Computed values

According to a collision-limit estimate on ωB97M(2)//PBE0-D3(BJ), the gas-phase reaction YCl3(NCMe) → YCl3 + MeCN (NCMe: acetonitrile) (remark: not checked against measurements) has a log10 of an upper bound on the high-pressure rate constant in s⁻¹ (200 °C) of 2.5.
According to a collision-limit estimate on r2SCAN-D4//PBE0-D3(BJ), the gas-phase reaction B(SiH3)3 → B(SiH3)2 + SiH3 (remark: not checked against measurements) has a log10 of an upper bound on the high-pressure rate constant in s⁻¹ (200 °C) of -16.3, a log10 of an upper bound on the high-pressure rate constant in s⁻¹ (300 °C) of -10.2 and a log10 of an upper bound on the high-pressure rate constant in s⁻¹ (400 °C) of -5.9.
According to a collision-limit estimate on ωB97M(2)//PBE0-D3(BJ), the gas-phase reaction Ti(OMe)3(SMe) → Ti(OMe)3 + SMe (remark: not checked against measurements) has a log10 of an upper bound on the high-pressure rate constant in s⁻¹ (200 °C) of -12.3, a log10 of an upper bound on the high-pressure rate constant in s⁻¹ (300 °C) of -6.8 and a log10 of an upper bound on the high-pressure rate constant in s⁻¹ (400 °C) of -2.9.
At the level of a collision-limit estimate on r2SCAN-D4//PBE0-D3(BJ), the gas-phase reaction MnCp(CO)2(NMe3) → MnCp(CO)(NMe3) + CO (remark: not checked against measurements; a ground state's spin is unsure) shows a log10 of an upper bound on the high-pressure rate constant in s⁻¹ (200 °C) of -2.4 and a log10 of an upper bound on the high-pressure rate constant in s⁻¹ (300 °C) of 1.5.
At the level of a collision-limit estimate on ωB97M-V//PBE0-D3(BJ), the gas-phase reaction Re(CF3)(CO)5 → Re(CO)5 + CF3 (remark: not checked against measurements) shows a log10 of an upper bound on the high-pressure rate constant in s⁻¹ (200 °C) of -13.4, a log10 of an upper bound on the high-pressure rate constant in s⁻¹ (300 °C) of -7.7 and a log10 of an upper bound on the high-pressure rate constant in s⁻¹ (400 °C) of -3.7.
According to a collision-limit estimate on CCSD(T)//PBE0-D3(BJ), the gas-phase reaction ZrCl3(Me-amd) → ZrCl3 + Me-amd (Me-amd: N,N'-dimethylacetamidinato) (remark: not checked against measurements; the program warned about an electronic state) has a log10 of an upper bound on the high-pressure rate constant in s⁻¹ (200 °C) of -32.6, a log10 of an upper bound on the high-pressure rate constant in s⁻¹ (300 °C) of -23.6 and a log10 of an upper bound on the high-pressure rate constant in s⁻¹ (400 °C) of -17.3.
According to a collision-limit estimate on ωB97M(2)//PBE0-D3(BJ), the gas-phase reaction Al(SiCl3)Cl2 → AlCl2 + SiCl3 (remark: not checked against measurements) has a log10 of an upper bound on the high-pressure rate constant in s⁻¹ (200 °C) of -13.2, a log10 of an upper bound on the high-pressure rate constant in s⁻¹ (300 °C) of -7.6 and a log10 of an upper bound on the high-pressure rate constant in s⁻¹ (400 °C) of -3.6.
At the level of a collision-limit estimate on r2SCAN-D4//PBE0-D3(BJ), the gas-phase reaction BMe2(SiH3) → BMe2 + SiH3 (remark: not checked against measurements) shows a log10 of an upper bound on the high-pressure rate constant in s⁻¹ (200 °C) of -17.0, a log10 of an upper bound on the high-pressure rate constant in s⁻¹ (300 °C) of -10.8 and a log10 of an upper bound on the high-pressure rate constant in s⁻¹ (400 °C) of -6.5.
At the level of a collision-limit estimate on ωB97M-V//PBE0-D3(BJ), the gas-phase reaction Pt(C5Me5)Me3 → PtMe3 + C5Me5 (remark: not checked against measurements) shows a log10 of an upper bound on the high-pressure rate constant in s⁻¹ (200 °C) of -13.9, a log10 of an upper bound on the high-pressure rate constant in s⁻¹ (300 °C) of -7.9 and a log10 of an upper bound on the high-pressure rate constant in s⁻¹ (400 °C) of -3.7.
At the level of a collision-limit estimate on PBE0-D3(BJ), the gas-phase reaction Ru(PF3)4 → Ru(PF3)3 + PF3 (remark: not checked against measurements; a ground state's spin is unsure) shows a log10 of an upper bound on the high-pressure rate constant in s⁻¹ (200 °C) of -1.2 and a log10 of an upper bound on the high-pressure rate constant in s⁻¹ (300 °C) of 2.4.
At the level of a collision-limit estimate on ωB97M-V//PBE0-D3(BJ), the gas-phase reaction ReCp(CO)2(NCMe) → ReCp(CO)(NCMe) + CO (NCMe: acetonitrile) (remark: not checked against measurements; a ground state's spin is unsure) shows a log10 of an upper bound on the high-pressure rate constant in s⁻¹ (400 °C) of -2.4.
At the level of a collision-limit estimate on r2SCAN-D4//PBE0-D3(BJ), the gas-phase reaction Ga(C5Me5) → Ga + C5Me5 (remark: not checked against measurements) shows a log10 of an upper bound on the high-pressure rate constant in s⁻¹ (200 °C) of -17.7, a log10 of an upper bound on the high-pressure rate constant in s⁻¹ (300 °C) of -11.6 and a log10 of an upper bound on the high-pressure rate constant in s⁻¹ (400 °C) of -7.4.
At the level of a collision-limit estimate on r2SCAN-D4//PBE0-D3(BJ), the gas-phase reaction AlMeCl2(NHMe2) → AlMeCl2 + HNMe2 (remark: not checked against measurements) shows a log10 of an upper bound on the high-pressure rate constant in s⁻¹ (200 °C) of 2.0, a log10 of an upper bound on the high-pressure rate constant in s⁻¹ (300 °C) of 5.0 and a log10 of an upper bound on the high-pressure rate constant in s⁻¹ (400 °C) of 7.0.
At the level of a collision-limit estimate on r2SCAN-D4//PBE0-D3(BJ), the gas-phase reaction [Mg(OMe)2]2 → 2 Mg(OMe)2 (remark: not checked against measurements) shows a log10 of an upper bound on the high-pressure rate constant in s⁻¹ (200 °C) of -13.6, a log10 of an upper bound on the high-pressure rate constant in s⁻¹ (300 °C) of -8.3 and a log10 of an upper bound on the high-pressure rate constant in s⁻¹ (400 °C) of -4.5.
At the level of a collision-limit estimate on r2SCAN-D4//PBE0-D3(BJ), the gas-phase reaction V(iPr)4 → V(iPr)3 + iPr (remark: not checked against measurements) shows a log10 of an upper bound on the high-pressure rate constant in s⁻¹ (200 °C) of 0.3.
At the level of a collision-limit estimate on CCSD(T)//PBE0-D3(BJ), the gas-phase reaction AlMeF2 → AlF2 + Me (remark: not checked against measurements) shows a log10 of an upper bound on the high-pressure rate constant in s⁻¹ (200 °C) of -21.4, a log10 of an upper bound on the high-pressure rate constant in s⁻¹ (300 °C) of -14.6 and a log10 of an upper bound on the high-pressure rate constant in s⁻¹ (400 °C) of -9.8.